Hf2CSi (#166) (-1% (0001) biaxial strain) was studied in SevenNet-0 (machine-learned potential), where its strain-induced change in total energy equals 2.209 meV/atom and its mean in-plane stress (negative in compression) equals -2.257 GPa.

Within PET-OMat-S+D3(BJ) (machine-learned potential), BiI3 (#147) is found to have a formation energy from the elements of -0.8 eV per atom. When BiI3 (R-3) is measured, the formation enthalpy is -151 kJ/mol, or -0.391 eV/atom (298 K).